Computed values

HfPt4Sb4Ti2 (space group #121), (110) slab, top layer Pt, then Ti2Sb2
functional: r²SCAN
vacuum work function: 4.3 eV

SiVZr (space group #129), (101) slab, top layer a half layer of Si, then V
functional: r²SCAN
vacuum work function: 4.6 eV

Al20Cr2Y (space group #227), (110) slab, top layer CrAl, then 2 Al
functional: r²SCAN
vacuum work function: 4.2 eV

FePt2Zn (space group P4/mmm), (100) surface, ending in half a plane of FeZn over 2 Pt
functional: r²SCAN
vacuum work function: 4.4 eV